DFT results

Calculations on near-interface O vacancy in GeO2/Ge(111) (layer: amorphous GeO2, distance from interface 1: 3.6 Å, bonded atoms: 2 Ge) with r2SCAN (remark: one site in one model; one charge is only metastable; the same calculation in HSE06 missed its lab check) yield a transition level above valence band of Ge (0/-1) of 1.18 eV, a transition level above valence band of Ge (0/-2) of 1.02 eV and a transition level above valence band of Ge (-1/-2) of 0.87 eV.
With TASK, we obtain for H interstitial near the Ge(001) interface with HfO2 (interface 2 (lower (001) face of Ge, against HfO2), 5.3 Å into the Ge, coordinated by 2 Ge in charge state +1 and by 1 Ge in charge state -1) (remark: one site in one model; a metastable level in HSE06; the same calculation in HSE06 missed its lab check) a transition level above valence band of Ge (0/-1) of 0.33 eV.